Computed values

When atomic Cl adsorbed on Si-terminated tetragonal WSi2(112) precovered with 18.5 W per nm² (1.24 nm² cell) is calculated with rev-vdW-DF2 (remark: the layer is metastable), the shortest Cl–W bond length between adsorbate and surface is 2.47 angstrom.